DFT results

- HCl in Cmc21: BSE on r²SCAN depth of the Cl K edge's first peak under the conduction band by the Bethe-Salpeter equation 4.7 eV
- (HF)$_{4}$(ClF) in I4, no. 79: BSE on r²SCAN depth of the Cl K edge's first peak under the conduction band by the Bethe-Salpeter equation 8.8 eV